First-principles data

We ran DFT (LDA) on a Sn$_4$PSe$_3$(100) slab (I4/mmm) (14.5 Å thick layer) and found that its average DOS within approximately ±0.2 eV of the Fermi level is 0.408 states/eV per atom.
We ran DFT (r2SCAN) on a Hf$_6$Si$_2$P(10-10) slab (P-62m) (12.4 Å thick layer) and found that its average DOS within approximately ±0.2 eV of the Fermi level is 0.626 states/eV per atom.
We ran r2SCAN+SOC on a HfTiMoCu(110) slab (P4mm) (6.9 Å thick layer) and found that its average DOS within approximately ±0.2 eV of the Fermi level is 0.972 states/eV per atom.
When PdNiSn$_2$ (P-3m1) is calculated with AM05, the average DOS within approximately ±0.2 eV of the Fermi level is 0.516 states/eV per atom and the avg. Fermi velocity v$_F$ is 7.160 10⁵ m/s.
When a RhInBi(110) slab (F-43m) (6.8 Å thick layer) is calculated with DFT-PBEsol, the average DOS within approximately ±0.2 eV of the Fermi level is 0.643 states/eV per atom.
When a Ti$_2$C(100) slab (Pnma) (5.0 Å thick layer) is calculated with r2SCAN+D3(BJ)-ATM, the average DOS within approximately ±0.2 eV of the Fermi level is 0.791 states/eV per atom.
We ran DFT-PBEsol on Fe$_5$Pt$_3$Pd$_2$ (P4/mmm) and found that its average DOS within approximately ±0.2 eV of the Fermi level is 0.633 states/eV per atom, its spin polarization ratio near the Fermi energy is -44.87 %, its modulus of rigidity (Hill average) is 104.5 GPa, its Young's modulus (Voigt–Reuss–Hill average) is 270.4 GPa, its C$_{11}$ is 415.8 GPa and its C$_{12}$ is 82.43 GPa.
We ran r2SCAN+rVV10 on an Y$_2$CrMoCSi$_2$(010) slab (Cm) (7.4 Å thick layer) and found that its average DOS within approximately ±0.2 eV of the Fermi level is 0.460 states/eV per atom.
We ran DFT (r2SCAN) on a Mg$_2$Rh(110) slab (I4/mmm) (8.9 Å thick layer) (remark: doubtful) and found that its average DOS within approximately ±0.2 eV of the Fermi level is 0.445 states/eV per atom.
We ran DFT (r2SCAN) on SrPdGa2 (R-3m) and found that its average DOS within approximately ±0.2 eV of the Fermi level is 0.749 states/eV per atom and its avg. Fermi velocity v$_F$ is 4.782 10⁵ m/s.
We ran DFT (r2SCAN) on NbWMo2 (Immm) and found that its average DOS within approximately ±0.2 eV of the Fermi level is 0.422 states/eV per atom and its avg. Fermi velocity v$_F$ is 7.822 10⁵ m/s.
We ran DFT-PBEsol on a Sr$_8$Ag(001) slab (I4/mmm) (6.6 Å thick layer) and found that its average DOS within approximately ±0.2 eV of the Fermi level is 1.147 states/eV per atom.
We ran hybrid DFT (HSE06) on a BaInTeO$_6$(11-20) slab (P312) (8.2 Å thick layer) and found that its average DOS within approximately ±0.2 eV of the Fermi level is 0.471 states/eV per atom.
We ran DFT (r2SCAN) on LaRhGe$_2$ (Cmcm) and found that its average DOS within approximately ±0.2 eV of the Fermi level is 0.483 states/eV per atom.
We ran hybrid DFT (HSE06) on the (100) surface of Y5Bi4Se (I4/m) (19.4 Å film) (remark: doubtful) and found that its average DOS within approximately ±0.2 eV of the Fermi level is 0.270 states/eV per atom.
We ran hybrid DFT (HSE06) on a SrNiGe$_2$(100) slab (Cmmm) (4.1 Å thick layer) and found that its average DOS within approximately ±0.2 eV of the Fermi level is 0.359 states/eV per atom.
When a SrCa$_3$Cu$_4$(11-20) slab (P3m1) (10.4 Å thick layer) is calculated with DFT-PBEsol (remark: doubtful), the average DOS within approximately ±0.2 eV of the Fermi level is 0.624 states/eV per atom.
We ran r2SCAN+SOC on Y$_3$PtPd$_2$Sn$_3$ (P-62m) and found that its average DOS within approximately ±0.2 eV of the Fermi level is 0.312 states/eV per atom.
We ran TASK on a Ti$_2$Cr$_2$CN$_3$(11-20) slab (R-3m) (4.4 Å thick layer) and found that its average DOS within approximately ±0.2 eV of the Fermi level is 0.363 states/eV per atom, its spin polarization ratio near the Fermi energy is 34.23 % and its largest local spin magnetic moment μ$_{spin}$ is 2.536 Bohr magnetons.
We ran r2SCAN+D3(BJ) on a 2D sheet of ZrNiBi (Cmcm) (1L nanosheet) and found that its average DOS within approximately ±0.2 eV of the Fermi level is 0.531 states/eV per atom.
We ran MS1 on the (110) surface of FeCoAl2 (Fm-3m) (10.0 Å film) (remark: doubtful) and found that its average DOS within approximately ±0.2 eV of the Fermi level is 0.409 states/eV per atom, its spin polarization ratio near the Fermi energy is -8.38 % and its largest local spin magnetic moment μ$_{spin}$ is 2.319 Bohr magnetons.
When ZrTiN (Pmmn) is calculated with DFT (r2SCAN), the average DOS within approximately ±0.2 eV of the Fermi level is 0.676 states/eV per atom.
We ran rMS-RPBEl on the (101) surface of SrNi2Si2 (I4/mmm) (11.2 Å film) and found that its average DOS within approximately ±0.2 eV of the Fermi level is 0.611 states/eV per atom.
We ran DFT-PBEsol on the (11-20) surface of C40 VSi2 (P6222) (9.8 Å film) and found that its average DOS within approximately ±0.2 eV of the Fermi level is 0.715 states/eV per atom.